Q: What does HSE06 hybrid DFT give for ordered Sn0.2Ge0.1Si0.7 in #160 (remark: doubtful: it includes the strain energy of another functional's geometry)?
A: The energy of formation is 0.12 eV per atom.

Q: What does rVV10 give for HfSnPt3Se10 in P3m1 (at 1.5 GPa) (remark: without LO-TO splitting)?
A: The top optical phonon is 239 cm⁻¹.

Task: estimate the HSE06 hybrid DFT result for TiAg2Al in Fm-3m.
Answer: lowest optical phonon at the zone centre (negative if imaginary) 114.9 cm⁻¹

Task: estimate the EAM (force field) result for Al2CuPdTa2 in #12 (remark: doubtful: it relaxed to a cell whose proportions differ from the given one's by over 8%).
Answer: bulk modulus 135 GPa